First-principles data

transition-state theory on HSE06-D3(BJ)//r2SCAN+rVV10 predicts that the reaction O-H* + Hf(MeCp)2Me(OMe) → O-Hf(MeCp)2(OMe)* + CH4 (Hf(MeCp)2Me(OMe) = methoxo(methyl)bis(methylcyclopentadienyl)hafnium) at a full inhibitor layer of acetic acid (bound by AcOH + OH* → C2H3O2* + H2O; 3.4 per nm²), less one molecule per cell, on amorphous SiO<sub>2</sub> with 4.1×10¹⁴ OH/cm² (1.45 nm² cell, gas at 10 Pa) (remark: not checked against measurements; one patch of a glass that a learned potential made; the slab has a lower form; with estimated vibrations) has a base-10 logarithm of the per-site net rate in s⁻¹ at 150 °C, assuming no competing reactions of -2.2, a base-10 logarithm of the per-site net rate in s⁻¹ at 250 °C, assuming no competing reactions of -2.2 and a base-10 logarithm of the per-site net rate in s⁻¹ at 350 °C, assuming no competing reactions of -2.1.
r2SCAN+rVV10//rev-vdW-DF2 predicts that SiCl₂CH₂CHCH₂(a) → SiClCH₂CHCH₂(a) + Cl(a) on the Si-terminated (111) face of CoSi₂ (remark: not checked against measurements) has a reaction energy relative to isolated adsorbed species, without coadsorbate interactions of 0.14 eV.